[hybrid DFT (HSE06)] Y2Pd2In (P4/mbm), Ni incorporated on the Pd sublattice, 1/12 substitution: substitution energy E_sub = 1.3 eV
[DFT (r2SCAN)] Li2Cu2TeO6 (C2/m), Na substituting for Li, 1 in 8: substitution energy E_sub = 0.5 eV
[hybrid DFT (HSE06)] SrCu2O3 (Cmmm), Cl substituting for O (6-fold site), 1 in 18: substitution energy E_sub = 1.7 eV
[DFT-PBEsol] RbRuCl6 (R-3m), F incorporated on the Cl sublattice, 1/24 substitution: substitution energy E_sub = -1.5 eV
[MACE-MPA-0 (machine-learned potential)] Ni2As (Fm-3m), Pt substituting for Ni, 1 in 16: substitution energy E_sub = 0.3 eV
[PET-OMat-S (machine-learned potential)] Pb3SnTe4 (R-3m), I incorporated on the Te sublattice (next to 3 Pb and 3 Sn), 1/16 substitution: substitution energy E_sub = -0.1 eV
[vdW-DF] Ta2Si (I4/mcm), Au substituting for Si, 1 in 8 (remark: doubtful: it includes the strain energy of another functional's geometry): substitution energy E_sub = 1.9 eV
[r2SCAN+rVV10] BaPd2Al (R-3m), Zn incorporated on the Al sublattice, 1/8 substitution: substitution energy E_sub = 0.6 eV
[DFT-PBEsol] Co2HfSi2 (I4/mmm), Mg incorporated on the Co sublattice, 1/10 substitution: substitution energy E_sub = 2.5 eV
[r2SCAN-L] wolframite-type magnesium tungsten oxide (P2/c), Cd incorporated on the W sublattice, 1/4 substitution (remark: doubtful: it includes the strain energy of another functional's geometry): substitution energy E_sub = 11.6 eV
[r2SCAN+D3(BJ)-ATM+SOC] ordered Ga0.875Al0.125P0.25As0.75 (R3m), Zn incorporated on the Ga sublattice (site 4 of 7), 1/21 substitution (remark: doubtful: it includes the strain energy of another functional's geometry): substitution energy E_sub = 0.8 eV
[PET-OMat-S (machine-learned potential)] ordered NbAs0.125P0.875 (Amm2), Pb incorporated on the P sublattice (site 4 of 5), 1/14 substitution: substitution energy E_sub = 4.2 eV
[PET-OMat-S (machine-learned potential)] CoCu3Al4 (P4/mmm), Zn substituting for Al (next to 6 Al and 8 Cu), 1 in 16: substitution energy E_sub = 0.0 eV
[DFT (r2SCAN)] ordered NbSnS3.5Se0.5 (P3m1), Ga incorporated on the Nb sublattice (next to 3 S and 3 Se), 1/6 substitution (remark: doubtful: it includes the strain energy of another functional's geometry): substitution energy E_sub = 1.9 eV
[DFT-PBEsol] Hf2NbC3 (P-3m1), Ta incorporated on the Hf sublattice, 1/8 substitution: substitution energy E_sub = 0.5 eV
[MACE-MPA-0+D3(BJ) (machine-learned potential)] AgAlTe2 (I-42d), Na substituting for Ag, 1 in 8: substitution energy E_sub = -1.2 eV